Simulation summary

optB88-vdW//r²SCAN+rVV10 gives HfCl4 adsorbed on a full inhibitor layer of butanal (bound by butanal → C4H7O* + ½ H2; 5.6 per nm²), less one molecule per cell, on bare TiN(100) slab (simulation cell cross-section 1.78 nm²) (remark: not checked against measurements; it binds more strongly between the inhibitors) a molecular ΔE_ads (negative for binding) of -0.50 eV.